Simulation summary

Formula	Case	Method	Remark	Result
pristine (0001) facet of β-phase Si3N4	C atom (in CF2; bonded to 2 F, and to N of the surface) of reacted CF4 (split into CF2 (on N) and 2 × F (on Si)), adsorbate coverage of 0.67 per nm²	HSE06 ΔSCF on r²SCAN+rVV10 geometries	its lab check passed, but had no case like this; the surface is metastable, as it has a lower form; other products may be lower; less sure, as electrons probably drifted into a level that the hole pulls down	C 1s BE (vs. E_vac of the adsorbate-free surface, one-point calibration to experiment) 296.57 eV
Ru(0001), with a quarter layer of O in hcp hollows (2×2)	C atom (bonded to 3 H and C, and to Ru of the surface) of intact adsorbed Mo(NtBu)2(NMe2)2, coverage 0.57 per nm²	RPBE ΔSCF on r²SCAN+rVV10 geometries	its lab check passed, but had no case like this	E_B(C 1s) (E_F = 0, calibrated to one experimental line) 284.28 eV
fluorinated wurtzite-phase ZnO(10-10) carrying 11.9 F/nm²	C atom (bonded to H and 2 O) of intact adsorbed HCOOH, adsorbate coverage of 0.75 per nm²	r²SCAN ΔSCF on r²SCAN+rVV10 geometries	its lab check passed, but had no case like this; the surface is metastable, as it has a lower form; at best metastable, as a reacted form is lower; less sure, as electrons probably drifted into a level that the hole pulls down	C 1s BE (vs. E_vac of the adsorbate-free surface, one-point calibration to experiment) 295.58 eV
Au(111) (clean surface)	C atom (in C2H6Al; bonded to 3 H and Al; one of 2 alike) of the adsorbed product of the step AlMe3 → AlMe2* + Me*, adsorbate coverage of 0.86 per nm²	RPBE ΔSCF on r²SCAN+rVV10 geometries	its lab check passed, but had no case like this; the real surface's full reconstruction is left out; the product may have lower forms	E_B(C 1s) (E_F = 0, calibrated to one experimental line) 282.87 eV
fluorinated (-111) surface of monoclinic HfO2 with 18.3 F atoms per nm²	C atom (bonded to 3 H and N; 5.7 Å above the adsorbate-free surface's top heavy atom; one of 5 alike) of intact adsorbed HfCp(NMe2)3, adsorbate coverage of 0.76 per nm²	HSE06 ΔSCF on r²SCAN+rVV10 geometries	its lab check passed, but had no case like this; the surface is metastable, as it has a lower form; a bond of the surface opens	C 1s BE (vs. E_vac of the adsorbate-free surface, one-point calibration to experiment) 292.37 eV
symmetrically dimerized bare diamond(100)(2×1) surface	surface C atom (bonded to H and 3 C; 0.1 Å above the adsorbate-free surface's top heavy atom) beside reacted H2O (split into OH (on C) and H (on C)), adsorbate coverage of 0.99 per nm²	r²SCAN ΔSCF on r²SCAN+rVV10 geometries	other products may be lower	C 1s BE (vs. E_vac of the adsorbate-free surface, one-point calibration to experiment) 290.46 eV; C 1s binding energy shift relative to the substrate peak -0.49 eV; initial-state contribution to the substrate-referenced carbon 1s binding-energy shift -0.75 eV; C 1s core-level shift from the substrate line (final-state part only) 0.26 eV
trimethylsilylated α-cristobalite SiO2(101) (2.4 OSiMe3/nm², 2.4 OH/nm²)	C atom (in a molecule with no bond to the surface; bonded to 2 H, O and C; one of 4 alike) of intact adsorbed Si(OEt)4, adsorbate coverage of 0.61 per nm²	r²SCAN ΔSCF on r²SCAN+rVV10 geometries	its lab check passed, but had no case like this; one of several forms of this termination	C 1s BE (vs. E_vac of the adsorbate-free surface, one-point calibration to experiment) 291.36 eV
bare (101) surface of anatase TiO2	C atom (bonded to 3 H and S) of intact adsorbed MeSH, adsorbate coverage of 0.86 per nm²	HSE06 ΔSCF on r²SCAN+rVV10 geometries	its lab check passed, but had no case like this	C 1s BE (vs. E_vac of the adsorbate-free surface, one-point calibration to experiment) 291.15 eV
clean GaN(10-10) surface	C atom (bonded to 3 H and C; C-C 1.53 Å; one of 3 alike) of intact adsorbed SiH3(NiPr2), adsorbate coverage of 1.01 per nm²	PBEsol ΔSCF on r²SCAN+rVV10 geometries	its lab check passed, but had no case like this; at best metastable, as a reacted form is lower	C 1s BE (vs. E_vac of the adsorbate-free surface, one-point calibration to experiment) 290.49 eV
dimerized Si(100) (2×1) with a monolayer of Cl, one on each dimer atom	C atom (in C6H18AlN3; bonded to 3 H and N; C-N 1.44 Å; one of 4 alike) of reacted Al(NMe2)3 (turned into C6H18AlClN3 (with Cl from the slab, on Si)), adsorbate coverage of 0.85 per nm²	r²SCAN ΔSCF on r²SCAN+rVV10 geometries	its lab check passed, but had no case like this; other products may be lower	C 1s BE (vs. E_vac of the adsorbate-free surface, one-point calibration to experiment) 289.94 eV
Cu(111) (clean surface)	C atom (in CH3; bonded to 3 H, and to 3 Cu of the surface; one of 2 alike) of the adsorbed product of the step AlMe* → Al* + Me* (earlier: AlMe3 monomer dissociates at its bond to Me, then the fragment gives Me to the face), adsorbate coverage of 1.14 per nm²	PBEsol ΔSCF on r²SCAN+rVV10 geometries	its lab check passed, but had no case like this; the product may have lower forms	E_B(C 1s) (E_F = 0, calibrated to one experimental line) 283.77 eV
clean AlN(10-10) surface	C atom (in C4H10Al; bonded to 3 H and C; C-C 1.54 Å) of reacted AlEt3 (split into C4H10Al (on Al and N) and C2H5 (on Al)), adsorbate coverage of 1.08 per nm²	r²SCAN ΔSCF on r²SCAN+rVV10 geometries	its lab check passed, but had no case like this; other products may be lower	C 1s BE (vs. E_vac of the adsorbate-free surface, one-point calibration to experiment) 290.37 eV
bare NiSi(010), in the setting Pnma, whose b is the shortest axis	C atom (bonded to 3 H and N; one of 6 alike) of intact adsorbed ZrCp(NMe2)3, coverage 0.44 per nm²	RPBE ΔSCF on r²SCAN+rVV10 geometries	its lab check passed, but had no case like this; the thin slab distorts; the surface is metastable, as it has a lower form; partly dissociated, with a bond stretched by over 18%; a charge-transfer final state, so the main line may lie higher	E_B(C 1s) (E_F = 0, calibrated to one experimental line) 286.09 eV
am-InGaZnO4 with a surface OH concentration of 6.9 per nm²	C atom (in C7H12NOZr; bonded to 3 H and N; one of 2 alike) of the adsorbed product of the step O-Zr(C5H5)(NMe2)2* + H2O → O-Zr(C5H5)(NMe2)(OH)* + HNMe2 (earlier: ZrCp(NMe2)3 binds at O-H and loses NMe2 as HNMe2), adsorbate coverage of 0.86 per nm²	r²SCAN ΔSCF on r²SCAN+rVV10 geometries	its lab check passed, but had no case like this; one small patch, and a learned potential made the glass; the surface is metastable, as it has a lower form; the product may have lower forms	C 1s BE (vs. E_vac of the adsorbate-free surface, one-point calibration to experiment) 290.29 eV
amorphous Al2O3 with 7.2 OH per nm²	C atom (bonded to 2 H and 2 C) of intact adsorbed (3-aminopropyl)triethoxysilane, coverage 0.45 per nm²	PBEsol ΔSCF on r²SCAN+rVV10 geometries	its lab check passed, but had no case like this; one small patch, and a learned potential made the glass; the surface is metastable, as it has a lower form	C 1s BE (vs. E_vac of the adsorbate-free surface, one-point calibration to experiment) 290.26 eV
Mo(110) (clean surface)	C atom (bonded to 3 H and C; one of 4 alike) of intact adsorbed Zr(NEtMe)4, adsorbate coverage of 0.65 per nm²	PBEsol ΔSCF on r²SCAN+rVV10 geometries	its lab check passed, but had no case like this; a charge-transfer final state, so the main line may lie higher	E_B(C 1s) (E_F = 0, calibrated to one experimental line) 285.36 eV